First-principles data

CaCo₃O₆ (312) in No. 63; r2SCAN; surface formation energy: 1.40 J/m2
Zr₂NiAs₂ (10-13) in No. 194, no spin; r2SCAN; surface formation energy: 1.52 J/m2